r2SCAN with HSE06 band edges gives Re on Si's site in Si2CN4 in Aea2 (remark: spin-orbit coupling matters here, and is left out; less sure for a partly filled d or f shell; an unsure finite-size correction; the carriers may be the host's own; a charge may not be stable; the host's gap may be too narrow) a transition level above valence band (-2/-3) of 4.50 eV and a transition level below conduction band (-2/-3) of 1.27 eV. DD-RSH-CAM + a hydrogenic model with r2SCAN's band mass gives I on As's site in In3AlAs4 in P-43m (an ordered alloy) (remark: spin-orbit coupling matters here, and is left out) a transition level above valence band (+2/+1) of 1.13 eV, a transition level below conduction band (+2/+1) of 0.02 eV, a transition level above valence band (+1/0) of 1.15 eV and a transition level below conduction band (+1/0) of 0.00 eV. HSE06 predicts that a complex of H in an interstitial position and a Te vacancy (H$_\text{i}$–V$_\text{Te}$) in zinc blende cadmium telluride (lowest-energy configuration for each charge state) (remark: not checked against measurements) has a transition level above valence band (+1/-1) of 1.48 eV, a pressure coefficient of the transition level's height above the valence band (+1/-1) of -121 meV/GPa and a pressure coefficient of the transition level's depth below the conduction band (+1/-1) of 207 meV/GPa. DD-r2SCAN predicts that a complex of F in an interstitial position and a substitutional Se impurity (F$_\text{i}$–Se$_\text{Si}$) in diamond cubic silicon (spin state with total moment 0 μB for defect charge +1 and 1 μB for defect charge 0) (remark: it has rearranged away from the named sites) has a transition level above valence band (+1/0) of 1.02 eV and a transition level below conduction band (+1/0) of 0.13 eV. HSE06 predicts that substitutional vanadium on the Ti site in rutile (titanium dioxide) (spin state with total moment 1 μB for defect charge 0 and 2 μB for defect charge -1) (remark: depends on the cell's size) has a transition level above valence band (0/-1) of 2.18 eV and a transition level below conduction band (0/-1) of 1.24 eV. HSE06 predicts that a complex of substitutional S on the O site and substitutional Nb on the Hf site (SO–NbHf) in m-hafnia (lowest-energy configuration for each charge state) (remark: not checked against measurements) has a transition level above valence band (0/-1) of 4.27 eV, a pressure coefficient of the transition level's height above the valence band (0/-1) of 13 meV/GPa and a pressure coefficient of the transition level's depth below the conduction band (0/-1) of -13 meV/GPa. HISS gives a complex of a Zn vacancy and substitutional N on the O site (VZn–NO) in wurtzite zinc oxide (spin magnetic moments of 1 and 2 μB in charge states 0 and -1, respectively, metastable in charge state 0) (remark: one charge is never the lowest (negative U); may be a broken-symmetry spin state; this method missed its lab check) a transition level above valence band (0/-1) of 1.26 eV and a transition level below conduction band (0/-1) of 2.21 eV. DD-PBE0 on r2SCAN geometries gives an extra Ag atom in amorphous sp²-bonded BN (averaged over the lowest-energy site in each cell) (remark: not checked against measurements; the glass is a bond-switching model; the guest binds to a flaw of the glass in some cells; a charge between them is left out, as it didn't stay on the guest) a transition level above valence band (+1/-1) of 2.85 eV. PBEsol on r2SCAN geometries predicts that silver interstitial in amorphous ZrSiO$_4$ (averaged over the lowest-energy site in each cell) (remark: not checked against measurements; a learned potential made the glass; inside a band) has a transition level above valence band (+2/+1) of -0.03 eV. r2SCAN predicts that Ge on Ga's site next to Zn on Ga's site in beta-Ga2O3 in C2/m (in its lowest form at each charge) (remark: the pair may not be bound; one charge would lose its carrier to a band; not checked against measurements) has a transition level above valence band (+2/+1) of -0.33 eV, a pressure coefficient of the transition level's height above the valence band (+2/+1) of -4 meV/GPa and a pressure coefficient of the transition level's depth below the conduction band (+2/+1) of 49 meV/GPa. G₀W₀@r2SCAN + r2SCAN relaxation energies predicts that substitutional Sb on the In site (SbIn) in tetragonal AlInP$_2$ in P-4m2 (remark: not converged with the cell's size; not checked against measurements) has a transition level above valence band (+2/+1) of 1.01 eV and a transition level above valence band (+1/0) of 1.45 eV. DD-RSH-CAM predicts that substitutional Te on the Se site (TeSe) in cubic Zn$_4$SeS$_3$ in P-43m (alloy with ordered site occupancies) (remark: a charge may not be stable) has a transition level above valence band (+2/0) of 0.15 eV and a transition level below conduction band (+2/0) of 3.55 eV. r2SCAN predicts that a complex of F in an interstitial position and substitutional Be on the Si site (F$_\text{i}$–Be$_\text{Si}$) in 4H-silicon carbide (lowest-energy configuration for each charge state) (remark: the pair may not be bound; its two charges lie on unlike sites or axes; not checked against measurements) has a transition level above valence band (-1/-3) of 2.33 eV, a pressure coefficient of the transition level's height above the valence band (-1/-3) of 4 meV/GPa and a pressure coefficient of the transition level's depth below the conduction band (-1/-3) of -1 meV/GPa. HSE06 gives interstitial Au in Al7BN8 in Cm (an ordered alloy) (remark: a lower state may be missing; spin-orbit coupling matters here, and is left out; less sure for a partly filled d or f shell; a charge may not be stable; the carriers may be the host's own; the host's gap may be too narrow; this method missed its lab check) a transition level above valence band (-2/-3) of 4.53 eV and a transition level below conduction band (-2/-3) of 0.52 eV. r2SCAN+rVV10 with HSE06 band edges gives Pt in an interstitial position (Pt$_\text{i}$) in alpha-bismuth(III) selenide (remark: a lower state may be missing; spin-orbit coupling matters here, and is left out; less sure for a partly filled d or f shell; a charge may not be stable; this method missed its lab check) a transition level above valence band (+4/+3) of 0.09 eV, a transition level below conduction band (+4/+3) of 0.71 eV, a transition level above valence band (+3/+2) of 0.22 eV and a transition level below conduction band (+3/+2) of 0.59 eV. G₀W₀@r2SCAN + r2SCAN relaxation energies gives substitutional Pt on the Ga site (PtGa) in cubic Al$_3$GaP$_4$ in P-43m (alloy with ordered site occupancies) (remark: spin-orbit coupling matters here, and is left out; less sure for a partly filled d or f shell; a charge may not be stable; a doubtful quasiparticle; not converged with the cell's size; not checked against measurements) a transition level above valence band (+2/+1) of 0.27 eV. G₀W₀@r2SCAN + r2SCAN relaxation energies gives substitutional C on the Zn site (CZn) in zinc blende ZnS in F-43m (remark: a charge may not be stable; the host's gap may be too narrow; not converged with the cell's size; not checked against measurements) a transition level above valence band (-1/-2) of 3.55 eV. G₀W₀@r2SCAN + r2SCAN+rVV10 relaxation energies predicts that Ir on Mo's site in 2H-MoTe2 in P63/mmc (remark: spin-orbit coupling matters here, and is left out; less sure for a partly filled d or f shell; not converged with the cell's size; not checked against measurements) has a transition level above valence band (+1/0) of 0.45 eV. HISS predicts that a complex of a substitutional N impurity and a substitutional B impurity (NGe–BGe) in diamond-cubic germanium in Fd-3m (spin state with total moment 0 μB for defect charge 0 and 1 μB for defect charge -1) (remark: the pair isn't bound at some charges; this method missed its lab check) has a transition level above valence band (0/-1) of 0.78 eV and a transition level below conduction band (0/-1) of 0.29 eV. DD-PBE0 on r2SCAN geometries predicts that iridium interstitial in amorphous Hf$_2$Si$_2$O$_5$N$_2$ (averaged over the lowest-energy site in each cell) (remark: not checked against measurements; a learned potential made the glass) has a transition level above valence band (+3/+1) of 1.85 eV, a transition level above valence band (+1/0) of 2.75 eV and a transition level above valence band (0/-1) of 3.06 eV. r2SCAN gives a complex of substitutional Y on the La site and substitutional F on the O site (YLa–FO) in hexagonal lanthana in P-3m1 (lowest-energy configuration for each charge state) (remark: one charge would lose its carrier to a band; not checked against measurements) a transition level above valence band (+1/-1) of 4.28 eV, a pressure coefficient of the transition level's height above the valence band (+1/-1) of 28 meV/GPa and a pressure coefficient of the transition level's depth below the conduction band (+1/-1) of -26 meV/GPa. rev-vdW-DF2 predicts that free-standing 2H-WS$_2$ monolayer with Cd at the W site (remark: such values missed their lab check) has a transition level above valence band (+1/0) of 0.09 eV, a transition level below conduction band (+1/0) of 1.78 eV, a transition level relative to the vacuum level (+1/0) of -5.84 eV, a transition level above valence band (0/-1) of 1.09 eV, a transition level below conduction band (0/-1) of 0.77 eV and a transition level relative to the vacuum level (0/-1) of -4.84 eV. HSE06 predicts that Mn in an interstitial position (Mn$_\text{i}$) in FeSi-type ruthenium monosilicide in P2$_1$3 (remark: an unsure finite-size correction; a lower state may be missing; spin-orbit coupling matters here, and is left out; less sure for a partly filled d or f shell; a charge may not be stable; this method missed its lab check) has a transition level above valence band (+2/+1) of 0.28 eV, a transition level below conduction band (+2/+1) of 0.46 eV, a transition level above valence band (+1/0) of 0.31 eV, a transition level below conduction band (+1/0) of 0.43 eV, a transition level above valence band (0/-1) of 0.63 eV and a transition level below conduction band (0/-1) of 0.11 eV. r2SCAN predicts that substitutional La on the Ca site (LaCa) in fluorite calcium fluoride (spin state with total moment 0 μB for defect charge +1 and 1 μB for defect charge 0) (remark: this method missed its lab check) has a transition level above valence band (+1/0) of 7.37 eV and a transition level below conduction band (+1/0) of 0.66 eV.